crystal; case; method; remark; O 1s binding energy shift in the initial-state approximation, relative to the O mean in the pristine film [eV]; initial-state chemical shift of the O 1s XPS binding energy from the same atom's defect-free value [eV]
amorphous 1:1:2 indium-gallium-zinc oxide; "O atom (bonded to 1 Ga and 2 Zn; 2.87 Å from the defect) at interstitial H (charge +1; as a hydroxyl; nearest metals Zn at 2.2 Å, Zn at 2.5 Å, Zn at 2.5 Å, In at 2.7 Å and Zn at 3.1 Å)"; DFT-r2SCAN; "not checked against measurements; a learned potential made the glass; without the cell's charged background, about 0.2 eV higher per unit of positive charge; with the core hole its sign may differ"; -0.59; 0.09
amorphous InGaZnO4 with a low mass density of 5.53 g cm⁻³; "O atom (of a hydroxyl; neighbours Ga at 1.86 Å (which has 4 O), Ga at 1.90 Å (4 O); H at 1.033 Å; 1.03 Å from the defect) at interstitial H (charge +1; as a hydroxyl; nearest metals Ga at 2.3 Å, Ga at 2.3 Å, Zn at 2.5 Å, In at 2.9 Å and In at 3.0 Å)"; DFT-r2SCAN; "not checked against measurements; a learned potential made the glass; includes a lasting rearrangement of the glass; without the cell's charged background, about 0.2 eV higher per unit of positive charge; with the core hole its sign may differ"; 0.61; 0.46
amorphous 2:1:3 indium-gallium-zinc oxide; "O atom (bonded to 1 In, 1 Ga and 2 Zn; to 3 Zn without the defect; 2.38 Å from the defect) at interstitial H (charge -1; as H on metal; nearest metals Zn at 1.6 Å, Zn at 1.9 Å, Zn at 2.8 Å, Zn at 3.0 Å and In at 3.1 Å)"; DFT-r2SCAN; "not checked against measurements; a learned potential made the glass; the structure isn't a minimum in HSE06; usually not the lowest form at this charge; without the cell's charged background, about 0.2 eV higher per unit of positive charge; with the core hole its sign may differ"; -0.41; -0.26
In2O3 in the amorphous state; "O atom (bonded to 3 In; 3.89 Å from the defect) at interstitial H (charge +1; as a hydroxyl; nearest metals In at 2.7 Å, In at 2.7 Å, In at 2.8 Å, In at 3.1 Å and In at 3.3 Å)"; DFT-r2SCAN; "not checked against measurements; a learned potential made the glass; includes a lasting rearrangement of the glass; without the cell's charged background, about 0.2 eV higher per unit of positive charge; with the core hole its sign may differ"; 0.65; -0.12